Simulation summary

- Cu2(NO3)4·5H2O (C2/c): r2SCAN+rVV10 shear modulus 12.2 GPa, Young's modulus 31.6 GPa, Poisson ratio 0.30, density 2.57 g/cm³, hydrostatic bulk modulus 24.6 GPa, universal anisotropy index 1.5; vs expt.: Cu(NO3)2(H2O)2.5 (alloy, C2/c): density = 2.35 g/cm³ (single crystal, direct density measurement)
- Hf1 Pd2 Sn1 (Pmmn, orthorhombic): DFT (r2SCAN) shear modulus 33.1 GPa, Young's modulus 92.9 GPa, Poisson ratio 0.40, density 12 g/cm³, hydrostatic bulk modulus 160 GPa, universal anisotropy index 2.3
- Al3 C1 Ta3 (Fd-3m, cubic): DFT (r2SCAN) shear modulus 123 GPa, Young's modulus 308 GPa, Poisson ratio 0.25, density 10.4 g/cm³, hydrostatic bulk modulus 204 GPa, universal anisotropy index 0.03
- Ca1 Ga4 Se7 (Pmn21, orthorhombic): r2SCAN+rVV10 shear modulus 14.9 GPa, Young's modulus 37.0 GPa, Poisson ratio 0.24, density 4.55 g/cm³, hydrostatic bulk modulus 23.7 GPa, universal anisotropy index 0.71